Calculated properties

Q: What does r2SCAN+rVV10 give for 85.1HfO2-6.4Lu2O3-8.5TiO2 glass (mol%) (remark: a learned potential made the glass)?
A: The Cahill-Pohl minimum thermal conductivity at 300 K is 0.94 W/(m K), the Cahill-Pohl minimum thermal conductivity at high temperature is 1.0 W/(m K), the longitudinal speed of sound is 4.81 km/s and the transverse speed of sound is 2.53 km/s.

Task: estimate the r2SCAN+rVV10 result for 69.5Ta2O5-16.9ZrO2-13.6SiO2 glass (mol%) (remark: a learned potential made the glass).
Answer: Cahill-Pohl minimum thermal conductivity at 300 K 0.74 W/(m K), Cahill-Pohl minimum thermal conductivity at high temperature 0.79 W/(m K), longitudinal speed of sound 3.84 km/s and transverse speed of sound 2.21 km/s

Q: What does r2SCAN+rVV10 give for 37.3In2O3-41.8SnO2-11.9Al2O3-9ZnO glass (mol%) (remark: a learned potential made the glass)?
A: The Cahill-Pohl minimum thermal conductivity at 300 K is 0.93 W/(m K), the Cahill-Pohl minimum thermal conductivity at high temperature is 1.0 W/(m K), the longitudinal speed of sound is 5.04 km/s and the transverse speed of sound is 2.61 km/s.

Task: estimate the r2SCAN+rVV10 result for Si58N33O9 glass (ρ = 2.595 g/cm³) (remark: a learned potential made the glass).
Answer: Cahill-Pohl minimum thermal conductivity at 300 K 1.3 W/(m K), Cahill-Pohl minimum thermal conductivity at high temperature 1.7 W/(m K), longitudinal speed of sound 8.34 km/s and transverse speed of sound 4.92 km/s

Task: estimate the r2SCAN+rVV10 result for 47.2ZnO-28.7MgO-21.5HfO2-2.6In2O3 glass (mol%) (remark: a learned potential made the glass).
Answer: Cahill-Pohl minimum thermal conductivity at 300 K 0.95 W/(m K), Cahill-Pohl minimum thermal conductivity at high temperature 1.1 W/(m K), longitudinal speed of sound 5.00 km/s and transverse speed of sound 2.58 km/s

Task: estimate the r2SCAN+rVV10 result for amorphous Si55La30Ti10B5 oxide (remark: a learned potential made the glass).
Answer: Cahill-Pohl minimum thermal conductivity at 300 K 0.90 W/(m K), Cahill-Pohl minimum thermal conductivity at high temperature 1.0 W/(m K), longitudinal speed of sound 5.01 km/s and transverse speed of sound 2.73 km/s

Q: What does r2SCAN+rVV10 give for Si48B29H23 glass (ρ = 2.258 g/cm³) (remark: a learned potential made the glass)?
A: The Cahill-Pohl minimum thermal conductivity at 300 K is 1.4 W/(m K), the Cahill-Pohl minimum thermal conductivity at high temperature is 1.8 W/(m K), the longitudinal speed of sound is 8.16 km/s and the transverse speed of sound is 4.55 km/s.

Q: What does r2SCAN+rVV10 give for 96.9SiO2-3.1B2O3 glass (mol%) (remark: a learned potential made the glass)?
A: The Cahill-Pohl minimum thermal conductivity at 300 K is 1.0 W/(m K), the Cahill-Pohl minimum thermal conductivity at high temperature is 1.2 W/(m K), the longitudinal speed of sound is 5.78 km/s and the transverse speed of sound is 3.41 km/s.

Task: estimate the r2SCAN+rVV10 result for Si0.82Al0.18O1.319N0.394 glass (remark: a learned potential made the glass).
Answer: Cahill-Pohl minimum thermal conductivity at 300 K 1.2 W/(m K), Cahill-Pohl minimum thermal conductivity at high temperature 1.5 W/(m K), longitudinal speed of sound 7.05 km/s and transverse speed of sound 4.16 km/s

Task: estimate the r2SCAN+rVV10 result for 75.8TiO2-24.2Bi2O3 glass (mol%) (remark: a learned potential made the glass).
Answer: Cahill-Pohl minimum thermal conductivity at 300 K 0.82 W/(m K), Cahill-Pohl minimum thermal conductivity at high temperature 0.90 W/(m K), longitudinal speed of sound 4.42 km/s and transverse speed of sound 2.31 km/s

Q: What does r2SCAN+rVV10 give for Sb40Se60 glass (remark: a learned potential made the glass; its conductivities tend to be high)?
A: The Cahill-Pohl minimum thermal conductivity at 300 K is 0.26 W/(m K), the Cahill-Pohl minimum thermal conductivity at high temperature is 0.26 W/(m K), the longitudinal speed of sound is 2.22 km/s and the transverse speed of sound is 1.17 km/s.

Task: estimate the r2SCAN+rVV10 result for 9.5Bi2O3-8.9Nb2O5-81.7TeO2 glass (mol%) (remark: a learned potential made the glass).
Answer: Cahill-Pohl minimum thermal conductivity at 300 K 0.59 W/(m K), Cahill-Pohl minimum thermal conductivity at high temperature 0.62 W/(m K), longitudinal speed of sound 3.24 km/s and transverse speed of sound 1.85 km/s

Q: What does r2SCAN+rVV10 give for 32.5In2O3-25.2WO3-23.8SnO2-18.5ZnO glass (mol%) (remark: a learned potential made the glass)?
A: The Cahill-Pohl minimum thermal conductivity at 300 K is 0.84 W/(m K), the Cahill-Pohl minimum thermal conductivity at high temperature is 0.92 W/(m K), the longitudinal speed of sound is 4.58 km/s and the transverse speed of sound is 2.32 km/s.

Q: What does r2SCAN+rVV10 give for 47.6HfO2-22Al2O3-30.5TiO2 glass (mol%) (remark: a learned potential made the glass)?
A: The Cahill-Pohl minimum thermal conductivity at 300 K is 1.1 W/(m K), the Cahill-Pohl minimum thermal conductivity at high temperature is 1.3 W/(m K), the longitudinal speed of sound is 5.74 km/s and the transverse speed of sound is 3.07 km/s.

Q: What does r2SCAN+rVV10 give for 64SnO2-25ZnO-11GeO2 glass (mol%) (remark: a learned potential made the glass)?
A: The Cahill-Pohl minimum thermal conductivity at 300 K is 0.97 W/(m K), the Cahill-Pohl minimum thermal conductivity at high temperature is 1.1 W/(m K), the longitudinal speed of sound is 5.14 km/s and the transverse speed of sound is 2.68 km/s.

Task: estimate the r2SCAN+rVV10 result for Sb30Ge9Se61 glass (remark: a learned potential made the glass; its conductivities tend to be high).
Answer: Cahill-Pohl minimum thermal conductivity at 300 K 0.26 W/(m K), Cahill-Pohl minimum thermal conductivity at high temperature 0.27 W/(m K), longitudinal speed of sound 2.27 km/s and transverse speed of sound 1.22 km/s

Q: What does r2SCAN+rVV10 give for amorphous In65Sn35 oxide (remark: a learned potential made the glass)?
A: The Cahill-Pohl minimum thermal conductivity at 300 K is 0.89 W/(m K), the Cahill-Pohl minimum thermal conductivity at high temperature is 0.99 W/(m K), the longitudinal speed of sound is 4.96 km/s and the transverse speed of sound is 2.49 km/s.

Q: What does r2SCAN+rVV10 give for amorphous Hf10Te90 oxide (remark: a learned potential made the glass)?
A: The Cahill-Pohl minimum thermal conductivity at 300 K is 0.59 W/(m K), the Cahill-Pohl minimum thermal conductivity at high temperature is 0.62 W/(m K), the longitudinal speed of sound is 3.27 km/s and the transverse speed of sound is 1.83 km/s.

Q: What does r2SCAN+rVV10 give for 81HfO2-16.4MgO-2.6La2O3 glass (mol%) (remark: a learned potential made the glass)?
A: The Cahill-Pohl minimum thermal conductivity at 300 K is 0.92 W/(m K), the Cahill-Pohl minimum thermal conductivity at high temperature is 1.0 W/(m K), the longitudinal speed of sound is 4.83 km/s and the transverse speed of sound is 2.51 km/s.

Task: estimate the r2SCAN+rVV10 result for Si15Ge12Te38Se35 glass (remark: a learned potential made the glass; its conductivities tend to be high).
Answer: Cahill-Pohl minimum thermal conductivity at 300 K 0.23 W/(m K), Cahill-Pohl minimum thermal conductivity at high temperature 0.23 W/(m K), longitudinal speed of sound 2.11 km/s and transverse speed of sound 1.11 km/s

Q: What does r2SCAN+rVV10 give for 69.5HfO2-22Al2O3-8.5ZrO2 glass (mol%) (remark: a learned potential made the glass)?
A: The Cahill-Pohl minimum thermal conductivity at 300 K is 1.0 W/(m K), the Cahill-Pohl minimum thermal conductivity at high temperature is 1.2 W/(m K), the longitudinal speed of sound is 5.31 km/s and the transverse speed of sound is 2.81 km/s.

Q: What does r2SCAN+rVV10 give for Al0.58Si0.35Ba0.07O0.82N0.547 glass (remark: a learned potential made the glass)?
A: The Cahill-Pohl minimum thermal conductivity at 300 K is 1.3 W/(m K), the Cahill-Pohl minimum thermal conductivity at high temperature is 1.7 W/(m K), the longitudinal speed of sound is 7.65 km/s and the transverse speed of sound is 4.28 km/s.

Task: estimate the r2SCAN+rVV10 result for B10C64H26 glass (ρ = 2.076 g/cm³) (remark: a learned potential made the glass).
Answer: Cahill-Pohl minimum thermal conductivity at 300 K 1.9 W/(m K), Cahill-Pohl minimum thermal conductivity at high temperature 3.5 W/(m K), longitudinal speed of sound 11.1 km/s and transverse speed of sound 6.34 km/s

Task: estimate the r2SCAN+rVV10 result for Ga9Ge7Te84 glass (remark: a learned potential made the glass; its conductivities tend to be high).
Answer: Cahill-Pohl minimum thermal conductivity at 300 K 0.23 W/(m K), Cahill-Pohl minimum thermal conductivity at high temperature 0.24 W/(m K), longitudinal speed of sound 2.20 km/s and transverse speed of sound 1.19 km/s